## Hf2MnInPb2 (P4/mmm)
DFT-r2SCAN results
mass per unit volume: 10.59 g/cm^3
cohesion energy: 3.97 eV atom⁻¹
DOS at the Fermi level: 0.553 per eV per atom

## anticotunnite Na2S
DFT-r2SCAN results
mass per unit volume: 2.04 g/cm^3
energy relative to competing phases: 35 meV per atom
cohesion energy: 2.94 eV atom⁻¹
measured: Na2S (Fm-3m): cohesive energy 208 kcal/mol (298 K); Na2S (fluorite, Fm-3m): density 1.86 g/cm³ (pycnometric)

## Y3ThP4 (Cmmm)
DFT-r2SCAN results
mass per unit volume: 5.49 g/cm^3
energy relative to competing phases: 2 meV per atom
cohesion energy: 5.83 eV atom⁻¹
DOS at the Fermi level: 0.21 per eV per atom

## CaPtGe3 (I4mm)
DFT-r2SCAN results
mass per unit volume: 7.59 g/cm^3
energy relative to competing phases: 38 meV per atom
cohesion energy: 4.47 eV atom⁻¹
DOS at the Fermi level: 0.28 per eV per atom

## La2ThTe3 (Immm)
r2SCAN+rVV10 results
mass per unit volume: 7.54 g/cm^3
energy relative to competing phases: 45 meV per atom
cohesion energy: 5.34 eV atom⁻¹
DOS at the Fermi level: 0.76 per eV per atom

## LiMgPO4 (Pnma)
DFT-r2SCAN results
mass per unit volume: 3.01 g/cm^3
energy relative to competing phases: -19 meV per atom
cohesion energy: 5.35 eV atom⁻¹

## HfCd2B (P-3m1)
DFT-r2SCAN results
mass per unit volume: 10.08 g/cm^3
energy relative to competing phases: 4 meV per atom
cohesion energy: 4.09 eV atom⁻¹
DOS at the Fermi level: 0.28 per eV per atom

## Cs2Rb3Sc5O10 (C2/m)
r2SCAN+rVV10 results
mass per unit volume: 4.99 g/cm^3
energy relative to competing phases: 35 meV per atom
cohesion energy: 5.64 eV atom⁻¹

## LiSiBO4 (C2221)
DFT-r2SCAN results
mass per unit volume: 2.76 g/cm^3
energy relative to competing phases: 6 meV per atom
cohesion energy: 6.17 eV atom⁻¹

## LaLuSb2 (R-3m)
r2SCAN+rVV10 results
mass per unit volume: 7.44 g/cm^3
energy relative to competing phases: 12 meV per atom
cohesion energy: 4.96 eV atom⁻¹
DOS at the Fermi level: 0.11 per eV per atom

## orthorhombic LaBO3
DFT-r2SCAN results
mass per unit volume: 5.30 g/cm^3
energy relative to competing phases: -69 meV per atom
cohesion energy: 7.07 eV atom⁻¹
measured: LaBO3 (high-temperature monoclinic, P21/m): density 5.12 g/cm³ (X-ray density)

## half-Heusler ZrRhBi
r2SCAN+rVV10 results
mass per unit volume: 10.29 g/cm^3
energy relative to competing phases: -226 meV per atom
cohesion energy: 5.62 eV atom⁻¹

## Ti4Bi2H (I4/mmm)
r2SCAN+rVV10 results
mass per unit volume: 8.33 g/cm^3
energy relative to competing phases: -34 meV per atom
cohesion energy: 4.21 eV atom⁻¹
DOS at the Fermi level: 0.55 per eV per atom

## Hg2AlTaO6 (R-3)
r2SCAN+rVV10 results
mass per unit volume: 10.47 g/cm^3
energy relative to competing phases: 60 meV per atom
cohesion energy: 5.15 eV atom⁻¹

## rock-salt ThS
r2SCAN+rVV10 results
mass per unit volume: 9.45 g/cm^3
cohesion energy: 6.79 eV atom⁻¹
DOS at the Fermi level: 0.62 per eV per atom
measured: density 9.5 g/cm³ (cubic, 293 K), cohesive energy 6.55 eV per atom (heat of atomization)

## Rh2Te (Cmcm)
DFT-r2SCAN results
mass per unit volume: 8.65 g/cm^3
cohesion energy: 4.60 eV atom⁻¹
DOS at the Fermi level: 0.54 per eV per atom

## Tl2PdSe2 (Cmmm)
r2SCAN+rVV10 results
mass per unit volume: 8.72 g/cm^3
energy relative to competing phases: 13 meV per atom
cohesion energy: 3.33 eV atom⁻¹
DOS at the Fermi level: 0.12 per eV per atom

## Tc3Pt (Pm-3m)
r2SCAN+rVV10 results
mass per unit volume: 14.25 g/cm^3
cohesion energy: 6.66 eV atom⁻¹
DOS at the Fermi level: 1.09 per eV per atom

## C14 Laves phase ScTc2 (P63/mmc)
DFT-PBE results
mass per unit volume: 7.86 g/cm^3
energy relative to competing phases: -122 meV per atom
cohesion energy: 6.27 eV atom⁻¹
DOS at the Fermi level: 1.15 per eV per atom

## AgS2 (Pnnm)
DFT-r2SCAN results
mass per unit volume: 4.72 g/cm^3
energy relative to competing phases: -16 meV per atom
cohesion energy: 3.00 eV atom⁻¹
DOS at the Fermi level: 0.42 per eV per atom

## LiLaS2 (R-3m)
r2SCAN+rVV10 results
mass per unit volume: 2.89 g/cm^3
cohesion energy: 4.95 eV atom⁻¹

## Pt17Ag4Ge3 (P-1)
DFT-r2SCAN results
mass per unit volume: 17.60 g/cm^3
energy relative to competing phases: 29 meV per atom
cohesion energy: 5.15 eV atom⁻¹
DOS at the Fermi level: 0.67 per eV per atom

## La2Ru2Pb (Cmmm)
DFT-r2SCAN results
mass per unit volume: 8.87 g/cm^3
cohesion energy: 5.03 eV atom⁻¹
DOS at the Fermi level: 0.643 per eV per atom

## Hf(HPO3)2 (P21/c)
r2SCAN+rVV10 results
mass per unit volume: 3.48 g/cm^3
energy relative to competing phases: 20 meV per atom
cohesion energy: 5.57 eV atom⁻¹

## ZrTa3C4 (Pm-3m)
DFT-r2SCAN results
mass per unit volume: 12.29 g/cm^3
energy relative to competing phases: 25 meV per atom
cohesion energy: 8.27 eV atom⁻¹
DOS at the Fermi level: 0.28 per eV per atom

## B6P (R-3m)
r2SCAN+rVV10 results
mass per unit volume: 2.61 g/cm^3
energy relative to competing phases: -184 meV per atom
cohesion energy: 6.23 eV atom⁻¹
measured: density 2.597 g/cm³ (boron carbide type, 300 K, X-ray)

## Cd4Al6O12S (I-43m)
DFT-r2SCAN results
mass per unit volume: 4.01 g/cm^3
energy relative to competing phases: -7 meV per atom
cohesion energy: 5.30 eV atom⁻¹

## SrYO2Cl (Cmcm)
r2SCAN+rVV10 results
mass per unit volume: 4.04 g/cm^3
cohesion energy: 5.91 eV atom⁻¹

## cotunnite (PbCl2)
r2SCAN+rVV10 results
mass per unit volume: 5.97 g/cm^3
energy relative to competing phases: -754 meV per atom
cohesion energy: 3.37 eV atom⁻¹
measured: density 5.85 g/cm³ (specific gravity), cohesive energy 797.8 kJ/mol (298 K)

## FeOF (Pmmn)
r2SCAN+rVV10 results
mass per unit volume: 4.63 g/cm^3
energy relative to competing phases: 81 meV per atom
cohesion energy: 4.95 eV atom⁻¹
measured: FeOF (rutile, P42/mnm): density 4.55 g/cm³ (single crystal, X-ray density, X-ray cell)

## K2SiH3Br (R3m)
DFT-PBE results
mass per unit volume: 1.84 g/cm^3
energy relative to competing phases: 16 meV per atom
cohesion energy: 2.66 eV atom⁻¹

## Mg4Cu3Bi4 (P-4m2)
DFT-r2SCAN results
mass per unit volume: 7.48 g/cm^3
cohesion energy: 2.68 eV atom⁻¹
DOS at the Fermi level: 0.187 per eV per atom